{"formula": "PdCoNiAuIn6", "sg": "Pm", "case": "-3% biaxial strain in the (001) plane", "xc": "GGA-PBEsol", "density of states within about 0.2 eV of the Fermi level [states/eV per atom]": 0.365, "mean in-plane stress, positive in tension [GPa]": -5.260}
{"formula": "AgCo4Fe", "sg": "Pmm2, orthorhombic", "xc": "GGA-PBEsol", "density of states within about 0.2 eV of the Fermi level [states/eV per atom]": 0.991, "spin polarisation near the Fermi level [%]": -68.85, "largest spin moment on one atom [μB]": 2.665, "magnetocrystalline anisotropy (positive for an easy axis) [meV/atom]": 0.023, "magnetocrystalline anisotropy per volume (positive for an easy axis) [MJ/m³]": 0.320, "orbital moment of the most magnetic element [μB]": 0.065}
{"formula": "Cd2SSnTe2", "sg": "P-3m1, trigonal", "case": "same cell size and shape as SnGe2STe2", "xc": "mBEEF", "density of states within about 0.2 eV of the Fermi level [states/eV per atom]": 0.151}
{"formula": "AlInNSb", "sg": "P2_1/m, monoclinic", "xc": "mBEEF", "density of states within about 0.2 eV of the Fermi level [states/eV per atom]": 0.175}
{"formula": "CuO3Pt", "sg": "R-3, rhombohedral", "xc": "MS-PBEl", "density of states within about 0.2 eV of the Fermi level [states/eV per atom]": 0.803}
{"formula": "B19 IrW", "xc": "r²SCAN", "density of states within about 0.2 eV of the Fermi level [states/eV per atom]": 0.591, "mean Fermi velocity [10⁵ m/s]": 6.040, "shear modulus (Hill average) [GPa]": 198.3, "Young's modulus (Hill average) [GPa]": 502.3, "Poisson's ratio (Hill average)": 0.267, "longitudinal speed of sound in a polycrystal [km/s]": 5.448}
{"formula": "BaAuZn2Ga", "sg": "I4mm", "xc": "r2SCAN+rVV10", "density of states within about 0.2 eV of the Fermi level [states/eV per atom]": 0.506}
{"formula": "AsPbRh2", "sg": "Pmc2_1, orthorhombic", "xc": "rev-vdW-DF2", "density of states within about 0.2 eV of the Fermi level [states/eV per atom]": 0.321}
{"formula": "CoIrTa", "sg": "P6_3/mmc, hexagonal", "xc": "WC", "density of states within about 0.2 eV of the Fermi level [states/eV per atom]": 0.726}
{"formula": "Co3Si", "sg": "Cmcm, orthorhombic", "xc": "WC", "density of states within about 0.2 eV of the Fermi level [states/eV per atom]": 0.709, "spin polarisation near the Fermi level [%]": -35.11, "largest spin moment on one atom [μB]": 1.549}
{"formula": "Co3SiTi2", "sg": "P-3m1, trigonal", "xc": "GGA-PBEsol", "density of states within about 0.2 eV of the Fermi level [states/eV per atom]": 0.820, "spin polarisation near the Fermi level [%]": 5.71, "largest spin moment on one atom [μB]": 0.941, "magnetocrystalline anisotropy (positive for an easy axis) [meV/atom]": 0.023, "magnetocrystalline anisotropy per volume (positive for an easy axis) [MJ/m³]": 0.317, "orbital moment of the most magnetic element [μB]": 0.022}
{"formula": "Ag5PdAl", "sg": "P1", "case": "at 12 GPa", "xc": "r²SCAN", "density of states within about 0.2 eV of the Fermi level [states/eV per atom]": 0.277}
{"formula": "AgAlCu5Rh", "sg": "Pmm2, orthorhombic", "xc": "N12", "density of states within about 0.2 eV of the Fermi level [states/eV per atom]": 0.390}
{"formula": "Fe2Pt", "sg": "Fd-3m, cubic", "case": "uudd state", "xc": "EV93", "density of states within about 0.2 eV of the Fermi level [states/eV per atom]": 1.061, "largest spin moment on one atom [μB]": 2.283}
{"formula": "Hg5Ta", "sg": "P4/mmm, tetragonal", "xc": "GGA-PBEsol", "density of states within about 0.2 eV of the Fermi level [states/eV per atom]": 0.613}
{"formula": "Mo3V", "sg": "Cmcm, orthorhombic", "xc": "GGA-PBEsol", "density of states within about 0.2 eV of the Fermi level [states/eV per atom]": 0.560}
{"formula": "KLu2OP2Rb", "sg": "I4mm, tetragonal", "case": "same cell size and shape as RbKSc2P2O", "xc": "GGA-PBEsol", "density of states within about 0.2 eV of the Fermi level [states/eV per atom]": 0.195}
{"formula": "HfN", "sg": "P6_3/mmc, hexagonal", "case": "uniaxial [0001] strain of -2.25%, laterally clamped", "xc": "GGA-PBEsol", "density of states within about 0.2 eV of the Fermi level [states/eV per atom]": 0.234, "energy relative to the unstrained cell [meV/atom]": 11.54, "uniaxial stress, positive in tension [GPa]": -14.05}
{"formula": "NiPt5Zn4", "sg": "P4/mmm, tetragonal", "xc": "GGA-PBEsol", "density of states within about 0.2 eV of the Fermi level [states/eV per atom]": 0.583, "largest spin moment on one atom [μB]": 0.636, "magnetocrystalline anisotropy (positive for an easy axis) [meV/atom]": -0.045, "magnetocrystalline anisotropy per volume (positive for an easy axis) [MJ/m³]": -0.529, "orbital moment of the most magnetic element [μB]": 0.041}
{"formula": "Sc2PdSb3", "sg": "P-4m2", "case": "-1.5% biaxial strain in the (001) plane", "xc": "GGA-PBEsol", "density of states within about 0.2 eV of the Fermi level [states/eV per atom]": 0.609, "energy relative to the unstrained cell [meV/atom]": 4.593, "mean in-plane stress, positive in tension [GPa]": -2.362}
{"formula": "CoMn5Ni", "sg": "R3m, rhombohedral", "case": "-2% (0001) biaxial strain", "xc": "r2SCAN+rVV10", "density of states within about 0.2 eV of the Fermi level [states/eV per atom]": 1.305, "energy relative to the unstrained cell [meV/atom]": 18.04, "mean in-plane stress, positive in tension [GPa]": -14.88}
{"formula": "CrSb2Se6", "sg": "R3, rhombohedral", "xc": "LDA", "density of states within about 0.2 eV of the Fermi level [states/eV per atom]": 0.330, "spin polarisation near the Fermi level [%]": -9.67, "largest spin moment on one atom [μB]": 2.678}
{"formula": "In3BN2Sb2", "sg": "Pm", "xc": "LDA", "density of states within about 0.2 eV of the Fermi level [states/eV per atom]": 0.174}
{"formula": "1T-PtSe2", "sg": "P-3m1, trigonal", "case": "uniaxially strained by -1% along [11-20]", "xc": "rev-vdW-DF2", "density of states within about 0.2 eV of the Fermi level [states/eV per atom]": 0.277, "mean Fermi velocity [10⁵ m/s]": 4.219, "energy relative to the unstrained cell [meV/atom]": 0.777, "uniaxial stress, positive in tension [GPa]": -1.197}
{"formula": "AlAu3", "sg": "Immm, orthorhombic", "xc": "GGA-PBEsol", "density of states within about 0.2 eV of the Fermi level [states/eV per atom]": 0.232, "mean Fermi velocity [10⁵ m/s]": 9.504}
{"formula": "Hf", "sg": "Pm-3n, cubic", "xc": "HSE", "density of states within about 0.2 eV of the Fermi level [states/eV per atom]": 1.531}
{"formula": "Ag5SrY4", "sg": "P4/mmm, tetragonal", "xc": "N12", "remark": "doubtful", "density of states within about 0.2 eV of the Fermi level [states/eV per atom]": 0.705}
{"formula": "Ni8Zn", "sg": "I4/mmm, tetragonal", "case": "uniaxially strained by +2% along [110]", "xc": "HSE", "density of states within about 0.2 eV of the Fermi level [states/eV per atom]": 0.232, "spin polarisation near the Fermi level [%]": -6.51, "largest spin moment on one atom [μB]": 0.800}
{"formula": "ordered Sr0.5Ca0.5AuGa", "sg": "P-3m1, trigonal", "xc": "HSE", "remark": "doubtful: the k-mesh, or the interpolation on it, may be too coarse", "density of states within about 0.2 eV of the Fermi level [states/eV per atom]": 0.418}
{"formula": "Mn2NiTa3", "sg": "Cmmm, orthorhombic", "xc": "r²SCAN", "density of states within about 0.2 eV of the Fermi level [states/eV per atom]": 0.836}
{"formula": "Pt2TaW3", "sg": "Cmmm, orthorhombic", "xc": "r²SCAN", "density of states within about 0.2 eV of the Fermi level [states/eV per atom]": 0.515, "shear modulus (Hill average) [GPa]": 90.91, "Young's modulus (Hill average) [GPa]": 247.5, "Poisson's ratio (Hill average)": 0.361, "longitudinal speed of sound in a polycrystal [km/s]": 4.623, "transverse speed of sound in a polycrystal [km/s]": 2.154}
{"formula": "Ni4Al5", "sg": "P-1", "xc": "r²SCAN", "density of states within about 0.2 eV of the Fermi level [states/eV per atom]": 0.310}